Crystal, Space group, Method, Remark, Result
HgIn2S4, P-42m, PET-OMAD-S+D3(BJ) (machine-learned potential), -, elastic constant C44 24.48 GPa; Poisson's ratio (Hill average) 0.297; longitudinal speed of sound in a polycrystal 3.350 km/s; transverse speed of sound in a polycrystal 1.799 km/s; elastic Debye temperature 207.2 K
Co2FeIn, P4/mmm, MACE-MPA-0 (machine-learned potential), -, elastic constant C44 102.8 GPa; Poisson's ratio (Hill average) 0.285; longitudinal speed of sound in a polycrystal 5.243 km/s; transverse speed of sound in a polycrystal 2.873 km/s; elastic Debye temperature 400.8 K
K3Na2Br5, I4/mmm, PET-MAD-S 1.6 (machine-learned potential), -, elastic constant C44 7.21 GPa
CoCu3AgCd3, P4mm, PET-OMat-S (machine-learned potential), not the ground state, elastic constant C44 47.19 GPa
K2AuInI6, P4/mmm, PET-OMat-S (machine-learned potential), -, elastic constant C44 3.58 GPa
Ge3C, P-3m1, PET-OMat-S (machine-learned potential), -, elastic constant C44 41.11 GPa
K3Mo2OBr10, I4/mmm, MACE-MPA-0 (machine-learned potential), -, elastic constant C44 3.85 GPa
BiRuFe2O6, R3, SevenNet-l3i5 (machine-learned potential), -, elastic constant C44 39.14 GPa; Poisson's ratio (Hill average) 0.369; longitudinal speed of sound in a polycrystal 5.212 km/s; transverse speed of sound in a polycrystal 2.375 km/s; elastic Debye temperature 345.5 K
Ge3Hf3N8, P-6, SevenNet-0 (machine-learned potential), -, elastic constant C44 34.50 GPa; Poisson's ratio (Hill average) 0.387; longitudinal speed of sound in a polycrystal 5.212 km/s; transverse speed of sound in a polycrystal 2.236 km/s; elastic Debye temperature 305.8 K
InGaAl2O6, R3, MACE-MPA-0 (machine-learned potential), -, elastic constant C44 82.26 GPa; Poisson's ratio (Hill average) 0.291; longitudinal speed of sound in a polycrystal 7.630 km/s; transverse speed of sound in a polycrystal 4.143 km/s; elastic Debye temperature 637.7 K
ScTiGa2O6, R3, SevenNet-l3i5 (machine-learned potential), -, elastic constant C44 54.55 GPa; Poisson's ratio (Hill average) 0.342; longitudinal speed of sound in a polycrystal 7.040 km/s; transverse speed of sound in a polycrystal 3.450 km/s; elastic Debye temperature 522.4 K
InAuP2, P-4m2, PET-OMat-S (machine-learned potential), -, elastic constant C44 19.38 GPa; Poisson's ratio (Hill average) 0.360; longitudinal speed of sound in a polycrystal 3.618 km/s; transverse speed of sound in a polycrystal 1.690 km/s; elastic Debye temperature 198.5 K